Computed values

a bilayer of WSSe (S-W-Se from the bottom) on MoSSe (Se-Mo-S from the bottom) midway between AbA BaB and AbA CbC stacking, sites lettered from the bottom, anions in capitals, strained to a common lattice | LDA (remark: not checked against measurements) | energy relative to AbA BaB stacking: 23.76 meV per unit cell | d_int (distance between the layers' facing atomic planes): 3.048 angstrom | electrostatic potential offset between vacuum plateaus (top minus bottom): 19.4 mV
GaN (wurtzite), Yb content 25% of cation sites, zero stress, one Ga36Yb12N48 special quasirandom structure (SQS) | r2SCAN+rVV10 | Q_Bader(Ga), mean: 1.64 e | Q_Bader(Yb), mean: 1.93 e | Q_Bader(N), mean: -1.71 e